CrWN2 (space group R3m), spins parallel by GGA-PBEsol -> unit-cell edge length a 2.849 Å, unit-cell edge length c 15.73 Å, crystal density 11.89 g/cm3, average nearest-neighbor distance 2.085 Å
W5Te8 (space group C2/m), -1.5% uniaxial strain along [001] by r2SCAN meta-GGA -> unit-cell edge length a 12.46 Å, unit-cell edge length b 7.808 Å, unit-cell edge length c 8.779 Å, crystal density 10.36 g/cm3, average nearest-neighbor distance 2.675 Å, min. W–1NN distance 2.646 Å